Computed values

1. the gas-phase dissociative ionization e⁻ + NbO(OMe)2 → NbO(OMe)⁺ + OCH3 + 2 e⁻: r2SCAN-D4//ωB97X-D3(BJ) (remark: not checked against measurements) thermodynamic threshold (T = 0 K) 11.65 eV
2. hydrogen-terminated Si(001)-2×1 surface, reaction GaCl3(g) + H* → GaCl2* + HCl(g) (exchange with a surface group; the two bonds swap partners) at a surface Ge atom next to Si, 2.36 nm² cell: RPBE//r2SCAN+rVV10 (remark: not checked against measurements) activation energy from the adsorbed state 1.13 eV, apparent activation energy (TS relative to the separated reactants) 1.22 eV, reverse barrier from the adsorbed products 0.78 eV, energetic span of the reaction path, desorption included (largest rise from any state to a later one) 1.22 eV
3. bare Cu(111), HfCl4 adsorbed on a full inhibitor layer of 1,3-dimethylimidazol-2-ylidene (bound by IMe → C5H7N2* + ½ H2; 3.4 per nm²), less one molecule per cell,, 1.48 nm² cell: transition-state theory on r2SCAN+rVV10 (remark: not checked against measurements; with estimated vibrations) activation energy of non-dissociative desorption at 250 °C (Arrhenius) 1.26 eV, log₁₀ of the Arrhenius prefactor for desorption of the intact molecule, in s⁻¹, at 250 °C 16.8, log10 k$_{des}$ (k$_{des}$ in s⁻¹) for desorption of the intact molecule at 150 °C 1.8, log10 k$_{des}$ (k$_{des}$ in s⁻¹) for desorption of the intact molecule at 250 °C 4.7, log10 k$_{des}$ (k$_{des}$ in s⁻¹) for desorption of the intact molecule at 350 °C 6.6
4. quartz (SiO$_2$) (P3$_2$21), Ir$_{\mathrm{Si}}$ defect, net spin 1 μB at charge -2 and 2 μB at charge -3, in a metastable form at charge -2: HSE06 (remark: the spin is unsure; a lower electronic state was found; an unsure charge correction; such values missed their lab check) spectral width of the emission at T = 0 K (h⁺ capture, initial q = -3) 0.58 eV
5. O-terminated TiN(111) (1 ML of O on the sites of the next N layer, with H on one third of the O atoms), surface O atom (bonded to 3 Ti; accepting an H bond from N; 0.1 Å below the adsorbate-free surface's top heavy atom) beside intact adsorbed NMe3, coverage 1.08 per nm²: r2SCAN ΔSCF on r2SCAN+rVV10 geometries (remark: its lab check passed, but had no case like this; an idealized termination; the hole is probably overscreened in this small cell) O 1s binding energy (referenced to the Fermi level, calibrated to one measured line) 530.72 eV
6. Sn_6/Si(100)-p(2×2), clean, asymmetric dimers, lowest flat-lying form: r2SCAN+rVV10 (remark: the flat form isn't level) shortest Sn-Sn distance in the cluster 2.89 Å, d$_{min}$(Si_surf) 2.60 Å, Bader charge transfer from the cluster to the support (positive when the cluster loses electrons) 1.25 e, μ$_{spin}$(cluster), Hirshfeld 0.0 μ_B, binding energy of the cluster to the surface, relative to the free cluster in the same frozen geometry (positive if bound) 12.09 eV
7. cubic Mo (Im$\bar{3}$m), Ge$_{\mathrm{Mo}}$ defect: r2SCAN + defect scattering theory residual resistivity per atomic percent in the dilute limit 6.60 μΩ cm per at.%
8. GaN(0001) (0.75 ML OH + 0.25 ML H$_2$O, occupying all Ga top sites), etch step *Ga + *OH + HCl(g) → *Ga-Cl + H2O(g) (HCl turning OH into H2O), 1.05 nm² cell: rev-vdW-DF2//r2SCAN+rVV10 (remark: not checked against measurements; a better way to the gas may need less; a higher saddle may lie on the way; other bonds change too; the polar slab has an unscreened field; the saddle covers only a later part of the step; the saddle may be that of another motion; the surface is metastable, as it has a lower form) effective barrier including desorption, defined as the largest rise from any state to a later state 0.38 eV